Simulation summary

| Crystal | Symmetry | Case | Theory | Largest spin moment on one atom [μB] |
|---|---|---|---|---|
| YTiF6 | Fm-3m | -1% biaxial strain in the (110) plane | DFT-r2SCAN | 0.900 |
| CrGaB2O6 | R-3 | spins up-up-down | TASK | 3.055 |